Calculated properties

| Formula | Symmetry | System | Method | Result |
|---|---|---|---|---|
| AuCuBr6 | R-3, rhombohedral | - | HSE06 | calculated energy gap 0.33 eV |
| praseodymium oxysulfide | P-3m1, trigonal | +1% biaxial strain in the (11-20) plane | SevenNet-l3i5 (machine-learned potential) | atomic volume 19.6 Å³ per atom |
| NaNCO | R-3, rhombohedral | - | r²SCAN+D3(BJ) | crystal density 1.575 g cm⁻³; average distance from each atom to its closest neighbor 1.486 Å; length of lattice vector a 15.85 Å; c-axis lattice parameter 5.672 Å; mean distance d_avg of the 2 nearest atoms from the Na site 2.347 Å |
| Li4OBr2 | I4/mmm | -1% biaxial strain in the (110) plane | LDA | electron effective mass 0.42 m0 |
| Ba3HfMn2O9 | P-3m1, trigonal | +4.5% shear strain between [0001] and [11-20] | DD-r²SCANH | calculated energy gap 2.46 eV |
| KTlMnSnI6 | R3, rhombohedral | - | HSE06 | E_f -0.95 eV atom⁻¹ |
| Sc2OsAu | P4/mmm, tetragonal | - | r2SCAN | near-Fermi-level density of states (DOS, window half-width ≈ 0.2 eV) 0.425 states/eV per atom; average band velocity magnitude at E_F 6.287 10⁵ m/s; Voigt–Reuss–Hill shear modulus 55.94 GPa; VRH-averaged elastic modulus E 147.5 GPa; elastic tensor component C11 236.2 GPa; elastic tensor component C12 87.29 GPa |
| CaCuAs | P4/nmm, tetragonal | - | rMS-RPBEl | E_f -0.72 eV atom⁻¹ |
| La2Ti2HfZrPt4 | C222 | - | r2SCAN | near-Fermi-level density of states (DOS, window half-width ≈ 0.2 eV) 0.768 states/eV per atom; Voigt–Reuss–Hill shear modulus 38.73 GPa; VRH-averaged elastic modulus E 105.2 GPa; ν_H 0.358; polycrystalline longitudinal sound velocity 4.045 km/s; shear sound speed (polycrystalline) 1.902 km/s |
| Na3ScCl6 | R-3, rhombohedral | on the lattice of Na3LuCl6 | PET-OMAD-S+D3(BJ) (machine-learned potential) | elastic tensor component C44 13.15 GPa; ν_H 0.288; polycrystalline longitudinal sound velocity 3.991 km/s; shear sound speed (polycrystalline) 2.178 km/s; Debye temperature (elastic) 249.4 K |
| W2CoPtSi2 | R-3m, rhombohedral | - | LDA | near-Fermi-level density of states (DOS, window half-width ≈ 0.2 eV) 0.815 states/eV per atom |
| La18Ir3CoNi2 | P-1, triclinic | - | HSE06 | calculated energy gap 0.00 eV |